{"formula": "LaCm4N5", "sg": "I4, tetragonal", "xc": "r2SCAN", "ΔH_f (incl. SOC) [eV per atom]": -1.550, "N(E_F) with SOC [per eV per atom]": 0.04}